[MS0] In₃Se₄ in R3̄m, no. 166, Na-for-In substitution (6-fold site), substituted fraction x = 1/12 (remark: doubtful: it includes the strain energy of another functional's geometry): substitution energy = -1.49 eV